DFT results

crystal  symmetry  case  functional  ionisation energy [eV]
NbSi₂N₄  #194  (0001) surface  r2SCAN  5.85